Relaxed structures from a DFT study of F on O's site in MgZnO2 (Pmc21)

They can include metastable forms and reference structures, such as a clean host or a free molecule. Learned potentials proposed many of the starting structures, and made any amorphous part.

A periodic cell (FMg16O31Zn16, charge +1), relaxed in r2SCAN:
64
Lattice="-6.5291 5.614 5.1527 -6.5291 5.614 -5.1527 -6.5291 -5.614 5.1527" pbc="T T T"
Mg -6.531 4.574 -2.595
O -8.168 3.761 -1.98
O -4.892 3.761 -1.979
O -9.803 6.509 -1.955
Mg -9.789 0.954 -0.018
Mg -6.53 0.965 0.005
Mg -3.27 0.953 -0.017
Zn -8.178 3.739 0.011
Zn -4.885 3.739 0.012
Zn -11.434 3.762 -0.016
Mg -13.059 6.571 0.014
Mg -9.809 6.567 0.019
Zn -11.428 9.363 -0.001
O -11.439 1.852 0.586
O -8.171 1.857 0.599
O -4.889 1.857 0.598
O -13.059 4.695 0.61
O -9.805 4.693 0.616
O -6.531 4.69 0.59
O -11.433 7.485 0.594
O -13.059 10.336 0.615
Zn -14.921 1.987 2.499
Zn -11.196 1.986 2.497
Mg -9.788 -0.971 2.57
Mg -6.53 -0.959 2.57
Mg -3.272 -0.971 2.569
Zn -8.135 1.862 2.583
Zn -4.925 1.863 2.583
Mg -6.531 4.637 2.569
Mg -13.059 4.674 2.577
Mg -9.784 4.681 2.585
Zn -14.688 7.484 2.579
Zn -11.43 7.485 2.58
O -8.157 -1.867 3.158
O -4.902 -1.867 3.158
F -13.058 0.851 3.242
O -9.786 0.895 3.198
O -6.53 0.902 3.195
O -8.167 3.747 3.164
O -4.893 3.748 3.163
O -14.687 3.762 3.172
O -11.431 3.761 3.171
O -16.326 6.543 3.173
O -13.059 6.537 3.187
O -9.792 6.544 3.174
Mg -6.531 -4.659 5.107
Zn -8.156 -1.852 5.138
Mg -9.78 0.953 5.172
Zn -8.162 3.749 5.151
Zn -14.694 3.76 5.173
Zn -11.424 3.758 5.171
Mg -13.06 0.953 5.253
O -8.15 -3.761 5.741
O -14.697 1.864 5.717
O -11.421 1.863 5.717
O -8.156 1.871 5.747
O -9.785 -0.921 5.768
O -16.329 4.706 5.754
O -13.059 4.703 5.752
O -9.79 4.705 5.753
Mg -9.804 -0.933 7.738
Zn -14.696 1.872 7.717
Zn -11.422 1.873 7.717
O -13.059 0.908 8.292

A periodic cell (FMg16O31Zn16, charge -1), relaxed in r2SCAN:
64
Lattice="-6.5291 5.614 5.1527 -6.5291 5.614 -5.1527 -6.5291 -5.614 5.1527" pbc="T T T"
Mg -9.759 4.712 -2.572
Mg -6.535 4.669 -2.618
O -8.158 3.724 -2.021
O -4.91 3.739 -2.013
O -9.642 6.602 -2.039
Mg -9.717 6.611 -0.057
Mg -9.761 0.947 -0.013
Mg -3.293 0.942 -0.008
Mg -6.528 0.967 -0.008
Zn -4.954 3.749 -0.004
Zn -11.408 3.825 -0.013
Zn -8.094 3.754 -0.013
Zn -11.368 9.345 0.047
O -11.379 1.919 0.372
O -13.058 10.311 0.525
O -8.156 1.86 0.579
O -4.898 1.856 0.58
O -13.056 4.743 0.592
O -9.739 4.736 0.557
O -11.398 7.45 0.563
O -6.522 4.508 0.893
Zn -14.372 1.904 2.448
Zn -11.741 1.902 2.44
Mg -6.53 -0.902 2.536
Mg -9.784 4.658 2.535
Mg -9.83 -0.899 2.582
Zn -8.239 1.864 2.564
Zn -4.819 1.863 2.564
Mg -13.056 4.666 2.568
Zn -14.688 7.462 2.552
Zn -11.427 7.469 2.557
Mg -6.527 4.552 2.815
O -4.89 -1.763 3.149
O -9.945 0.988 3.119
O -6.529 0.971 3.145
O -14.699 3.778 3.143
O -11.411 3.779 3.138
O -8.17 -1.76 3.154
O -8.224 3.719 3.228
O -4.831 3.717 3.231
O -16.293 6.508 3.175
O -13.056 6.539 3.172
O -9.825 6.509 3.18
F -13.16 0.307 3.961
Mg -6.525 -4.609 5.12
Zn -8.174 -1.792 5.144
Mg -9.867 0.993 5.098
Mg -6.527 0.984 5.116
Zn -14.672 3.726 5.122
Zn -11.445 3.721 5.116
Zn -8.217 3.729 5.197
O -8.203 -3.7 5.534
O -9.842 -0.881 5.715
O -8.187 1.834 5.711
O -13.057 4.708 5.724
Mg -13.068 0.854 5.768
O -11.422 1.897 5.843
O -16.297 4.706 5.771
O -9.818 4.699 5.769
O -14.706 1.909 5.858
Mg -9.799 -0.96 7.692
Zn -11.351 1.943 7.846
Zn -14.767 1.946 7.855
O -13.058 0.918 8.221

A periodic cell (FMg16O31Zn16, charge +1), relaxed in r2SCAN:
64
Lattice="-6.5291 5.614 5.1527 -6.5291 5.614 -5.1527 -6.5291 -5.614 5.1527" pbc="T T T"
Mg -6.525 4.639 -2.578
O -4.894 3.748 -1.987
O -8.164 3.751 -1.993
O -9.791 6.514 -1.966
Zn -11.423 3.99 -0.089
Mg -9.732 0.914 -0.028
Mg -6.523 0.973 -0.003
Mg -3.265 0.972 -0.004
Zn -8.142 3.744 -0.012
Zn -4.894 3.743 0.001
Mg -9.778 6.588 0.004
Zn -11.423 9.337 -0.005
F -11.423 1.801 0.537
O -8.171 1.865 0.59
O -4.894 1.863 0.595
O -13.065 4.693 0.609
O -9.781 4.693 0.609
O -6.527 4.696 0.605
O -11.423 7.458 0.591
O -13.043 10.313 0.605
Mg -6.537 -0.956 2.549
Mg -9.792 -0.976 2.576
Mg -3.25 -0.956 2.55
Zn -14.71 1.872 2.578
Zn -8.135 1.873 2.579
Zn -4.894 1.858 2.581
Mg -6.518 4.648 2.573
Mg -13.07 4.666 2.585
Mg -9.775 4.666 2.585
Zn -14.688 7.482 2.577
Zn -11.422 7.478 2.581
Zn -11.423 1.865 2.861
O -4.894 -1.876 3.146
O -11.423 3.762 3.135
O -8.152 -1.863 3.16
O -13.061 0.909 3.165
O -9.783 0.909 3.162
O -6.525 0.9 3.187
O -4.894 3.742 3.165
O -14.692 3.75 3.163
O -8.152 3.751 3.164
O -16.338 6.531 3.175
O -13.061 6.532 3.18
O -9.784 6.531 3.18
Mg -6.585 -4.7 5.123
Zn -8.177 -1.869 5.14
Zn -14.691 3.744 5.149
Mg -13.074 0.942 5.16
Mg -9.771 0.944 5.158
Mg -6.537 0.973 5.157
Zn -8.156 3.745 5.15
Zn -11.423 3.782 5.156
O -8.146 -3.749 5.742
O -14.682 1.867 5.744
O -11.423 1.868 5.679
O -8.163 1.867 5.744
O -13.061 4.708 5.737
O -9.786 4.708 5.738
O -9.791 -0.916 5.758
O -16.332 4.698 5.758
Mg -9.798 -0.967 7.727
Zn -14.687 1.868 7.729
Zn -11.421 1.857 7.674
O -13.036 0.918 8.327

A periodic cell (FMg16O31Zn16, charge -1), relaxed in r2SCAN:
64
Lattice="-6.5291 5.614 5.1527 -6.5291 5.614 -5.1527 -6.5291 -5.614 5.1527" pbc="T T T"
Mg -6.536 4.698 -2.568
Mg -9.819 4.652 -2.481
O -8.152 3.768 -1.967
O -4.896 3.779 -2.012
O -9.794 6.562 -1.978
F -11.428 0.736 -0.128
Mg -9.601 0.852 -0.083
Mg -6.489 0.951 0.019
Mg -3.304 0.951 0.02
Zn -8.184 3.77 0.019
Zn -4.896 3.754 -0.027
Mg -9.804 6.623 -0.013
Zn -11.427 9.484 0.013
Zn -11.422 3.561 0.231
O -8.11 1.876 0.586
O -4.897 1.892 0.601
O -6.517 4.71 0.565
O -13.077 4.771 0.595
O -9.772 4.774 0.594
O -11.426 7.55 0.571
O -13.175 10.242 0.631
Zn -11.421 2.072 2.311
Mg -6.544 4.663 2.531
Zn -14.641 7.525 2.526
Mg -9.786 -0.918 2.583
Zn -14.662 1.881 2.579
Zn -8.188 1.88 2.579
Zn -4.896 1.908 2.59
Mg -13.042 4.694 2.561
Mg -9.808 4.695 2.56
Zn -11.425 7.511 2.559
Mg -6.501 -0.962 2.673
O -12.995 0.979 3.133
O -9.853 0.975 3.135
O -14.672 3.774 3.149
O -8.18 3.773 3.149
O -16.219 6.534 3.098
O -8.169 -1.846 3.185
O -6.527 0.949 3.175
O -4.898 3.797 3.157
O -13.043 6.563 3.196
O -9.808 6.563 3.197
O -4.895 -1.915 3.31
O -11.424 3.882 3.29
Mg -6.725 -4.766 5.066
Mg -13.024 0.974 5.121
Mg -9.827 0.973 5.123
Mg -6.518 1.008 5.14
Zn -14.601 3.738 5.144
Zn -8.251 3.737 5.144
Zn -8.137 -1.843 5.172
Zn -11.426 3.74 5.22
O -8.211 -3.738 5.738
O -9.805 -0.905 5.72
O -14.667 1.862 5.693
O -8.184 1.861 5.694
O -11.425 1.864 5.806
O -16.208 4.629 5.782
O -13.037 4.718 5.846
O -9.815 4.718 5.844
Mg -9.779 -0.95 7.687
Zn -14.741 1.91 7.677
Zn -11.426 1.825 7.814
O -13.162 0.919 8.248

A periodic cell (FMg40O79Zn40, charge +1), relaxed in r2SCAN:
160
Lattice="13.0582 0 0 6.5291 5.614 -10.3053 6.5291 11.228 5.1527" pbc="T T T"
Zn 8.399 7.605 -7.805
Zn 17.719 7.605 -7.804
Mg 6.529 4.566 -7.741
Mg 9.802 4.642 -7.734
Mg 13.057 4.65 -7.729
Mg 16.312 4.642 -7.734
Zn 11.458 7.49 -7.725
Zn 14.658 7.49 -7.726
Mg 9.807 10.313 -7.719
Mg 13.056 10.278 -7.731
Mg 16.306 10.312 -7.718
Mg 19.586 10.292 -7.727
F 6.529 6.461 -7.056
O 9.807 6.515 -7.108
O 13.058 6.522 -7.115
O 16.309 6.515 -7.109
O 11.419 9.367 -7.14
O 14.693 9.367 -7.141
O 17.954 9.377 -7.133
O 21.218 9.377 -7.133
O 13.054 12.146 -7.121
O 19.584 12.15 -7.119
O 16.314 12.167 -7.116
O 22.853 12.167 -7.116
Zn 11.433 3.745 -5.155
Zn 14.681 3.743 -5.153
Zn 14.686 14.98 -5.162
Zn 17.953 14.974 -5.152
Zn 21.212 14.974 -5.153
Zn 24.478 14.98 -5.161
Zn 4.879 3.732 -5.132
Zn 8.178 3.731 -5.13
Mg 9.806 6.561 -5.129
Mg 13.056 6.567 -5.141
Mg 16.308 6.56 -5.129
Zn 8.165 9.373 -5.125
Zn 11.425 9.361 -5.144
Zn 14.681 9.361 -5.144
Zn 17.943 9.372 -5.126
Mg 13.057 12.193 -5.148
Mg 16.318 12.202 -5.142
Mg 19.586 12.194 -5.146
Mg 22.855 12.202 -5.142
Mg 6.528 6.563 -5.038
O 6.529 4.686 -4.557
O 8.165 7.476 -4.584
O 11.428 7.479 -4.562
O 14.686 7.479 -4.563
O 17.949 7.475 -4.585
O 9.795 10.321 -4.552
O 16.314 10.32 -4.552
O 19.584 10.31 -4.555
O 11.431 13.107 -4.553
O 14.684 13.107 -4.554
O 17.954 13.096 -4.557
O 21.218 13.096 -4.557
O 9.799 4.693 -4.542
O 13.057 4.697 -4.544
O 16.316 4.692 -4.543
O 13.054 10.318 -4.548
O 13.055 15.949 -4.525
O 16.316 15.928 -4.548
O 19.584 15.928 -4.546
O 22.851 15.929 -4.548
Zn 4.902 1.864 -2.571
Zn 8.165 1.864 -2.571
Zn 11.431 1.867 -2.594
Zn 14.696 1.866 -2.595
Mg 6.529 4.639 -2.572
Mg 9.796 4.651 -2.572
Mg 13.058 4.656 -2.577
Mg 16.32 4.651 -2.572
Zn 8.171 7.487 -2.57
Zn 11.428 7.49 -2.569
Zn 14.681 7.489 -2.57
Zn 17.94 7.486 -2.57
Mg 9.799 10.275 -2.574
Mg 13.058 10.277 -2.572
Mg 16.318 10.275 -2.574
Mg 19.587 10.27 -2.575
Zn 11.428 13.09 -2.564
Zn 14.699 13.09 -2.565
Zn 17.963 13.093 -2.567
Zn 21.224 13.093 -2.567
O 4.894 3.747 -1.982
O 8.164 3.748 -1.983
O 11.428 3.744 -1.986
O 14.688 3.744 -1.987
O 6.527 6.526 -2.007
O 9.794 6.527 -1.978
O 13.055 6.526 -1.971
O 16.317 6.527 -1.979
O 8.165 9.364 -2
O 11.428 9.369 -1.986
O 14.689 9.368 -1.987
O 17.952 9.363 -2
O 9.8 12.145 -1.971
O 16.326 12.145 -1.971
O 19.592 12.139 -1.981
O 13.063 12.151 -1.966
O 11.419 14.988 -1.974
O 14.696 14.988 -1.973
O 17.956 14.979 -1.988
O 21.217 14.979 -1.987
Mg 3.274 0.943 -0.025
Mg 9.786 0.943 -0.024
Mg 6.53 0.956 0.003
Mg 13.059 0.954 -0.028
Zn 4.896 3.746 0.006
Zn 8.166 3.746 0.005
Zn 11.427 3.765 -0.012
Zn 14.688 3.764 -0.013
Mg 6.529 6.569 -0.019
Mg 9.796 6.573 -0.002
Mg 13.058 6.574 0.002
Mg 16.32 6.573 -0.003
Zn 8.168 9.358 -0.005
Zn 11.433 9.358 0.006
Zn 14.693 9.357 0.006
Zn 17.959 9.357 -0.005
Mg 9.796 12.179 0.001
Mg 13.062 12.18 0.006
Mg 16.328 12.179 0.001
Mg 19.591 12.181 -0.012
O 1.628 1.854 0.595
O 4.889 1.858 0.596
O 8.171 1.859 0.595
O 11.433 1.854 0.595
O 3.258 4.695 0.614
O 6.53 4.696 0.598
O 9.8 4.696 0.615
O 13.058 4.693 0.61
O 8.159 7.472 0.579
O 11.426 7.473 0.593
O 14.691 7.473 0.592
O 17.958 7.471 0.58
O 9.796 10.307 0.598
O 13.062 10.31 0.608
O 16.329 10.306 0.598
O 19.592 10.309 0.589
O 11.428 13.083 0.592
O 14.695 13.082 0.593
O 17.961 13.089 0.578
O 21.221 13.088 0.578
Zn 4.902 7.492 2.572
Zn 8.147 7.49 2.571
Zn 11.423 7.494 2.582
Zn 14.685 7.494 2.582
Mg 6.529 10.273 2.557
Mg 9.791 10.266 2.568
Mg 13.058 10.275 2.58
Mg 16.325 10.267 2.568
O 8.154 9.372 3.162
O 11.424 9.374 3.167
O 14.692 9.374 3.166
O 17.961 9.373 3.163
O 9.792 12.141 3.169
O 13.062 12.148 3.186
O 16.332 12.142 3.17
O 19.591 12.145 3.169

A periodic cell (FMg16O31Zn16, charge +1), relaxed in HSE06:
64
Lattice="-6.5291 5.614 5.1527 -6.5291 5.614 -5.1527 -6.5291 -5.614 5.1527" pbc="T T T"
Mg -6.53 4.565 -2.598
O -8.168 3.76 -1.979
O -4.892 3.759 -1.979
O -9.801 6.52 -1.964
Mg -9.789 0.951 -0.018
Mg -6.53 0.962 0.003
Mg -3.272 0.952 -0.017
Zn -8.176 3.735 0.01
Zn -4.884 3.736 0.011
Zn -11.435 3.761 -0.017
Mg -13.059 6.573 0.011
Mg -9.807 6.565 0.015
Zn -11.427 9.359 0
O -11.434 1.857 0.596
O -8.17 1.857 0.6
O -4.89 1.858 0.601
O -13.059 4.694 0.606
O -9.804 4.689 0.611
O -6.53 4.685 0.591
O -11.43 7.484 0.596
O -13.059 10.331 0.613
Zn -14.915 1.991 2.5
Zn -11.203 1.99 2.5
Mg -9.79 -0.964 2.568
Mg -6.53 -0.957 2.571
Mg -3.27 -0.965 2.568
Zn -8.132 1.867 2.583
Zn -4.928 1.866 2.583
Mg -6.53 4.641 2.571
Mg -13.059 4.671 2.576
Mg -9.782 4.684 2.582
Zn -14.689 7.485 2.579
Zn -11.429 7.485 2.579
O -8.16 -1.864 3.158
O -4.9 -1.864 3.159
F -13.059 0.841 3.248
O -9.787 0.907 3.189
O -6.53 0.906 3.19
O -8.166 3.748 3.166
O -4.894 3.747 3.166
O -14.692 3.761 3.17
O -11.426 3.76 3.171
O -16.327 6.546 3.171
O -13.059 6.538 3.182
O -9.79 6.546 3.171
Mg -6.529 -4.657 5.119
Zn -8.154 -1.853 5.135
Mg -9.783 0.951 5.168
Zn -8.163 3.745 5.152
Zn -14.693 3.754 5.17
Zn -11.426 3.755 5.17
Mg -13.059 0.949 5.267
O -8.155 -3.758 5.748
O -14.694 1.861 5.722
O -11.424 1.862 5.723
O -8.159 1.87 5.748
O -16.326 4.701 5.749
O -9.792 4.701 5.749
O -9.785 -0.925 5.763
O -13.06 4.698 5.75
Mg -9.808 -0.93 7.734
Zn -14.695 1.878 7.722
Zn -11.423 1.877 7.722
O -13.059 0.912 8.299

A periodic cell (FMg16O31Zn16, net moment 1 μB), relaxed in HSE06:
64
Lattice="-6.5291 5.614 5.1527 -6.5291 5.614 -5.1527 -6.5291 -5.614 5.1527" pbc="T T T"
Mg -6.53 4.562 -2.597
O -8.168 3.755 -1.981
O -4.892 3.755 -1.981
O -9.802 6.519 -1.962
Mg -9.788 0.951 -0.017
Mg -6.53 0.961 0.001
Mg -3.272 0.951 -0.016
Zn -8.176 3.739 0.01
Zn -4.884 3.739 0.01
Zn -11.434 3.763 -0.016
Mg -13.059 6.575 0.008
Mg -9.805 6.567 0.014
Zn -11.425 9.363 -0.002
O -11.433 1.858 0.587
O -8.169 1.858 0.595
O -4.891 1.859 0.596
O -13.059 4.702 0.606
O -9.802 4.695 0.612
O -6.53 4.685 0.598
O -11.43 7.485 0.592
O -13.059 10.331 0.615
Zn -14.896 1.98 2.504
Zn -11.222 1.98 2.504
Mg -9.792 -0.963 2.569
Mg -6.53 -0.955 2.572
Mg -3.268 -0.963 2.569
Zn -8.136 1.864 2.58
Zn -4.924 1.864 2.58
Mg -6.53 4.641 2.575
Mg -13.059 4.669 2.574
Mg -9.782 4.683 2.581
Zn -14.691 7.48 2.577
Zn -11.427 7.48 2.577
O -8.161 -1.861 3.156
O -4.899 -1.861 3.156
O -9.787 0.906 3.19
O -6.53 0.907 3.19
O -8.166 3.747 3.164
O -4.894 3.747 3.164
O -14.694 3.764 3.169
O -11.424 3.764 3.169
O -16.327 6.542 3.173
O -13.059 6.535 3.182
O -9.791 6.542 3.173
F -13.059 0.824 3.262
Mg -6.53 -4.658 5.121
Zn -8.155 -1.851 5.136
Mg -9.784 0.954 5.166
Zn -8.164 3.749 5.151
Zn -14.691 3.756 5.168
Zn -11.427 3.757 5.168
Mg -13.059 0.948 5.273
O -8.156 -3.755 5.74
O -14.695 1.863 5.724
O -11.423 1.863 5.724
O -8.159 1.871 5.745
O -9.786 -0.918 5.764
O -16.326 4.703 5.753
O -13.059 4.704 5.754
O -9.792 4.703 5.753
Mg -9.808 -0.932 7.733
Zn -14.696 1.877 7.725
Zn -11.423 1.877 7.725
O -13.059 0.91 8.301

A periodic cell (FMg16O31Zn16, charge -1), relaxed in HSE06:
64
Lattice="-6.5291 5.614 5.1527 -6.5291 5.614 -5.1527 -6.5291 -5.614 5.1527" pbc="T T T"
Mg -9.752 4.713 -2.571
Mg -6.538 4.659 -2.616
O -8.158 3.709 -2.017
O -4.911 3.731 -2.008
O -9.659 6.603 -2.038
Mg -9.72 6.611 -0.056
Mg -9.76 0.946 -0.016
Mg -3.292 0.942 -0.009
Mg -6.527 0.959 -0.011
Zn -4.941 3.747 0
Zn -11.404 3.825 -0.017
Zn -8.107 3.752 -0.008
Zn -11.376 9.351 0.04
O -11.369 1.923 0.372
O -13.06 10.307 0.53
O -8.152 1.857 0.579
O -4.9 1.854 0.58
O -13.054 4.744 0.588
O -9.741 4.74 0.564
O -11.4 7.457 0.562
O -6.521 4.512 0.878
Zn -14.398 1.906 2.45
Zn -11.708 1.904 2.443
Mg -6.529 -0.905 2.541
Mg -9.78 4.666 2.542
Zn -14.687 7.451 2.548
Mg -9.837 -0.896 2.581
Zn -8.227 1.866 2.562
Zn -4.829 1.863 2.563
Mg -13.054 4.648 2.567
Zn -11.43 7.463 2.554
Mg -6.526 4.561 2.8
O -4.886 -1.765 3.146
O -9.925 0.99 3.12
O -6.528 0.968 3.146
O -11.4 3.785 3.146
O -8.174 -1.76 3.152
O -8.216 3.721 3.221
O -4.838 3.718 3.224
O -14.707 3.782 3.151
O -16.297 6.512 3.17
O -13.056 6.527 3.167
O -9.822 6.519 3.177
F -13.188 0.309 3.95
Mg -6.524 -4.606 5.146
Zn -8.174 -1.792 5.14
Mg -9.863 0.992 5.1
Mg -6.527 0.984 5.116
Zn -14.678 3.729 5.128
Zn -11.438 3.723 5.122
Zn -8.211 3.734 5.19
O -8.209 -3.696 5.535
O -9.838 -0.879 5.72
O -8.185 1.839 5.71
O -13.056 4.703 5.729
Mg -13.07 0.859 5.751
O -11.42 1.895 5.843
O -16.303 4.705 5.77
O -9.814 4.698 5.769
O -14.709 1.91 5.861
Mg -9.801 -0.957 7.697
Zn -11.359 1.942 7.842
Zn -14.759 1.947 7.853
O -13.059 0.921 8.235

A periodic cell (FMg16O31Zn16, charge +1), relaxed in DD-RSH-CAM:
64
Lattice="-6.5291 5.614 5.1527 -6.5291 5.614 -5.1527 -6.5291 -5.614 5.1527" pbc="T T T"
Mg -6.53 4.565 -2.597
O -8.167 3.762 -1.987
O -4.893 3.761 -1.987
O -9.798 6.532 -1.964
Mg -9.787 0.94 -0.016
Mg -6.53 0.949 0.002
Mg -3.274 0.941 -0.016
Zn -8.174 3.737 0.007
Zn -4.886 3.737 0.008
Zn -11.435 3.766 -0.02
Mg -13.059 6.566 0.01
Mg -9.805 6.559 0.013
Zn -11.425 9.36 -0.002
O -11.428 1.857 0.592
O -8.169 1.854 0.593
O -4.891 1.854 0.594
O -13.06 4.695 0.612
O -9.802 4.689 0.614
O -6.53 4.683 0.601
O -11.428 7.479 0.589
O -13.059 10.326 0.62
Zn -14.898 1.984 2.502
Zn -11.22 1.984 2.502
Mg -9.792 -0.95 2.57
Mg -3.269 -0.951 2.57
Mg -6.53 -0.947 2.573
Zn -8.131 1.866 2.58
Zn -4.929 1.865 2.581
Mg -13.059 4.676 2.577
Mg -9.78 4.695 2.58
Mg -6.53 4.654 2.577
Zn -14.691 7.481 2.576
Zn -11.427 7.481 2.577
O -8.163 -1.856 3.151
O -4.897 -1.856 3.152
O -9.79 0.918 3.189
O -6.53 0.91 3.194
O -14.697 3.763 3.16
O -11.421 3.763 3.161
O -8.166 3.752 3.158
O -4.894 3.751 3.159
O -16.328 6.547 3.178
O -13.059 6.538 3.185
O -9.789 6.547 3.178
F -13.059 0.825 3.266
Mg -6.529 -4.663 5.13
Zn -8.154 -1.849 5.132
Zn -8.164 3.745 5.15
Mg -9.786 0.945 5.165
Zn -14.691 3.753 5.166
Zn -11.427 3.754 5.166
Mg -13.058 0.939 5.277
O -8.16 -3.758 5.744
O -14.691 1.855 5.721
O -11.427 1.856 5.722
O -8.161 1.864 5.741
O -9.787 -0.925 5.767
O -16.325 4.697 5.755
O -13.06 4.694 5.757
O -9.793 4.697 5.755
Mg -9.81 -0.92 7.732
Zn -14.695 1.879 7.725
Zn -11.423 1.878 7.726
O -13.06 0.918 8.313

A periodic cell (FMg16O31Zn16, charge -1), relaxed in DD-RSH-CAM:
64
Lattice="-6.5291 5.614 5.1527 -6.5291 5.614 -5.1527 -6.5291 -5.614 5.1527" pbc="T T T"
Mg -6.54 4.634 -2.604
Mg -9.753 4.716 -2.58
O -8.167 3.708 -2.015
O -4.906 3.733 -2.003
O -9.676 6.599 -2.026
Mg -9.756 0.944 -0.027
Mg -3.293 0.939 -0.02
Mg -13.052 0.998 0.018
Mg -6.526 0.95 -0.016
Zn -4.932 3.745 0.01
Zn -11.403 3.819 -0.025
Zn -8.114 3.752 -0.001
Mg -9.727 6.603 -0.046
Zn -11.385 9.353 0.036
O -11.361 1.916 0.376
O -4.901 1.847 0.58
O -8.149 1.851 0.578
O -13.054 4.739 0.586
O -9.746 4.737 0.573
O -11.403 7.455 0.562
O -13.06 10.299 0.554
O -6.519 4.528 0.861
Zn -11.662 1.921 2.448
Mg -6.53 -0.9 2.544
Zn -14.443 1.921 2.459
Mg -9.776 4.677 2.548
Zn -14.691 7.45 2.549
Mg -9.836 -0.892 2.574
Zn -8.216 1.871 2.567
Zn -4.839 1.868 2.569
Mg -13.053 4.652 2.564
Zn -11.425 7.463 2.555
Mg -6.525 4.585 2.769
O -8.175 -1.758 3.146
O -4.885 -1.763 3.138
O -9.907 0.986 3.133
O -6.527 0.964 3.155
O -8.204 3.735 3.213
O -4.848 3.731 3.218
O -14.711 3.799 3.156
O -11.394 3.804 3.151
O -16.301 6.515 3.167
O -13.055 6.531 3.166
O -9.817 6.523 3.175
F -13.216 0.285 3.921
Zn -8.174 -1.8 5.133
Mg -9.856 0.983 5.11
Mg -6.526 0.975 5.121
Zn -14.68 3.734 5.14
Zn -11.436 3.727 5.132
Zn -8.202 3.735 5.185
O -8.214 -3.704 5.542
O -9.831 -0.883 5.729
Mg -13.072 0.857 5.687
O -8.181 1.837 5.709
O -13.056 4.705 5.737
O -11.425 1.883 5.834
O -16.307 4.709 5.767
O -9.809 4.701 5.766
O -14.706 1.9 5.853
Mg -9.803 -0.946 7.703
Zn -14.744 1.94 7.849
Zn -11.372 1.934 7.839
O -13.058 0.924 8.257

A periodic cell (FMg16O31Zn16, net moment 1 μB), relaxed in DD-RSH-CAM:
64
Lattice="-6.5291 5.614 5.1527 -6.5291 5.614 -5.1527 -6.5291 -5.614 5.1527" pbc="T T T"
Mg -6.53 4.565 -2.597
O -8.167 3.757 -1.989
O -4.893 3.757 -1.989
O -9.799 6.53 -1.963
Mg -9.787 0.94 -0.015
Mg -6.53 0.949 -0.001
Mg -3.274 0.94 -0.015
Zn -8.174 3.74 0.008
Zn -4.886 3.74 0.008
Zn -11.434 3.767 -0.018
Mg -13.059 6.568 0.007
Mg -9.803 6.561 0.011
Zn -11.423 9.363 -0.003
O -11.427 1.858 0.583
O -8.167 1.854 0.589
O -4.893 1.855 0.589
O -13.059 4.702 0.611
O -9.8 4.695 0.614
O -6.53 4.684 0.607
O -11.428 7.479 0.586
O -13.059 10.326 0.62
Zn -14.881 1.975 2.506
Zn -11.237 1.975 2.506
Mg -9.794 -0.949 2.571
Mg -6.53 -0.945 2.574
Mg -3.266 -0.949 2.571
Zn -8.135 1.864 2.578
Zn -4.925 1.864 2.579
Mg -13.059 4.674 2.575
Mg -9.779 4.693 2.579
Mg -6.53 4.655 2.58
Zn -14.692 7.477 2.575
Zn -11.426 7.476 2.576
O -8.163 -1.853 3.15
O -4.897 -1.853 3.15
O -9.79 0.916 3.19
O -6.53 0.911 3.193
O -14.699 3.767 3.16
O -11.419 3.767 3.16
O -8.165 3.752 3.157
O -4.895 3.752 3.157
O -16.327 6.543 3.179
O -13.059 6.535 3.184
O -9.791 6.543 3.179
F -13.059 0.81 3.278
Mg -6.53 -4.664 5.131
Zn -8.155 -1.847 5.134
Zn -8.166 3.749 5.149
Mg -9.787 0.947 5.163
Zn -14.689 3.755 5.164
Zn -11.429 3.755 5.164
Mg -13.059 0.938 5.281
O -8.162 -3.756 5.736
O -14.692 1.857 5.725
O -11.426 1.857 5.725
O -8.161 1.865 5.738
O -9.789 -0.919 5.767
O -16.324 4.699 5.758
O -13.059 4.699 5.76
O -9.794 4.699 5.758
Mg -9.81 -0.921 7.731
Zn -14.696 1.879 7.73
Zn -11.423 1.878 7.73
O -13.059 0.916 8.315
